Task: estimate the DFT (r2SCAN) result for tungsten monohydride (P63/mmc, no. 194) (ε_biax = -4.5% in the (0001) plane).
Answer: wavenumber of the lowest-lying optical phonon at the Brillouin zone centre (negative if imaginary) 149.9 cm⁻¹

Q: What does hybrid DFT (HSE06) give for the La-Sn compound LaSn (Cmcm, no. 63)?
A: The cell volume per atom is 31.9 Å3/atom.

Q: What does HSE06+BSE give for Cs2CaBrClI2 (Immm, no. 71)?
A: The refractive index at 589 nm including excitonic effects is 1.938.

Q: What does hybrid DFT (HSE06) give for RbTlGeCl5Br (Imm2, no. 44)?
A: The cell volume per atom is 29.3 Å3/atom.

Task: estimate the SevenNet-l3i5 (machine-learned potential) result for Rb5NaH6 (rubidium sodium hydride) (P-62m, no. 189).
Answer: K_0 19 GPa

Task: estimate the DFT (r2SCAN) result for the Ag-Au-Sn compound Ag2Au3Sn (P1, no. 1).
Answer: mean Ag–neighbor distance (12 nearest neighbors) 2.959 Å

Task: estimate the PET-OMat-S (machine-learned potential) result for Ba2NiSbO6 (Fm-3m, no. 225) (remark: without LO-TO splitting).
Answer: highest-frequency Γ mode without LO–TO splitting 637 cm⁻¹

Q: What does rev-vdW-DF2 give for Fe2Ta2TeSe5 (Pm, no. 6) (remark: not the ground state; doubtful: it includes the strain energy of another functional's geometry)?
A: The heat of formation is -0.48 eV atom⁻¹.

Task: estimate the DFT (r2SCAN) result for PdPtSi2 (Pmn21).
Answer: cell volume per atom 14.9 Å3/atom

Task: estimate the SevenNet-l3i5 (machine-learned potential) result for Ta2NiIrPt2Zn2 (C222, no. 21) (remark: doubtful).
Answer: enthalpy of mixing ΔH_mix from the I-4m2 end members TaIrPtZn and TaNiPtZn 0.164 meV/atom

Q: What does DFT (PBEsol) give for the Cu-Au compound Cu2Au (Immm, no. 71)?
A: The intrinsic resistivity at 300 K is 2.7 μΩ cm.

Q: What does hybrid DFT (HSE06) give for Pb4Cd2S3Se3 (C2/m, no. 12)?
A: The calculated band gap E_g is 0.95 eV.